DFT-PBEsol predicts that L21 Co2MnSi (with the lattice vectors of Co2MnGa) has a magnetic moment per atom of 1.25 μ_B/atom. Experiment gives unstrained Co2MnSi (Fm-3m) a saturation moment per atom of 1.24 μB (bulk).
DFT-r2SCAN gives Mn3PtNi2Sb3 in P3m1, #156 (ε_biax = -3% in the (0001) plane) a magnetic moment per atom of 1.35 μ_B/atom.
DFT-PBE gives MnFePt4Al2 in R-3m, #166 a magnetic moment per atom of 0.92 μ_B/atom.
DFT-PBE gives Rb2VPAs in Immm, #71 (at 3 GPa) a magnetic moment per atom of 0.40 μ_B/atom.
rev-vdW-DF2 gives tetragonal BFO ((001)-plane biaxial strain: +1.6%, cell clamped out of plane) a magnetic moment per atom of 0.00 μ_B/atom. In the lab, BiFeO3 (perovskite) shows a saturation moment per atom of 0.01 μB (in a saturating field, 5 K, weak ferromagnetism of canted antiferromagnet, epitaxial film, SQUID magnetometry).
optB88-vdW gives BaNbMnSb2 in I-4m2 a magnetic moment per atom of 0.42 μ_B/atom.
PBE+U predicts that Mn4ZnAlO8 in F-43m, #216 has a magnetic moment per atom of 1.21 μ_B/atom.
DFT (LDA) predicts that CuCr2S2Te2 in Cm, #8 has a magnetic moment per atom of 0.72 μ_B/atom.
LDA (VWN) predicts that O3-type sodium chromium oxide has a magnetic moment per atom of 0.75 μ_B/atom.
DFT-r2SCAN predicts that Mn2NCl in R-3m, #166 (remark: not the ground state) has a magnetic moment per atom of 2.42 μ_B/atom.
PW91 predicts that VFeNiSi in I-4m2, #119 (at 16 GPa) has a magnetic moment per atom of 0.00 μ_B/atom.
DFT-PBEsol predicts that MnCrB7C in Pm, #6 has a magnetic moment per atom of 0.05 μ_B/atom.
DFT-PBEsol gives pyrophanite (manganese(II) titanate) ((0001)-plane biaxial strain: -4.5%, cell clamped out of plane) a magnetic moment per atom of 0.00 μ_B/atom.
HSEsol predicts that CePb2TaO6 in R3, #146 has a magnetic moment per atom of 0.10 μ_B/atom.
PBE+U predicts that CoV3O7 in R-3 has a magnetic moment per atom of 0.00 μ_B/atom.
WC predicts that MoFeCo2P2 in P-62m, #189 has a magnetic moment per atom of 0.42 μ_B/atom.